Calculated properties

## Ca5O(O2)4 [R-3m]
HSE06 results
ε_inf: 2.87
lowest zone-centre optical mode frequency: -67 1/cm
highest Γ-point phonon frequency including LO–TO splitting: 998 1/cm

## Nd₂MgTi₄O₁₂ [Pm, monoclinic]
r2SCAN results
ε_inf: 5.17
lowest zone-centre optical mode frequency: 109 1/cm
highest Γ-point phonon frequency including LO–TO splitting: 870 1/cm
average polar-mode frequency ⟨ω⟩: 185 1/cm

## ordered LiBr₁.₅Cl₀.₅O₂ [P1̄, triclinic]
r2SCAN results
ε_inf: 3.38

## CsAlO₂ [Fd3̄m, cubic]
r2SCAN results
ε_inf: 3.08
lowest zone-centre optical mode frequency: 71 1/cm
highest Γ-point phonon frequency including LO–TO splitting: 924 1/cm